We ran r²SCAN, with independent particles on B35 FeGe and found that its film's extinction coefficient k at 193 nm is 2.49 and its film's refractive index n at 193 nm is 1.63.
When dehydroxylated pyrophyllite (Al2Si4O11) (P-1) is calculated with r²SCAN+D4, the calculated band gap is 4.97 eV.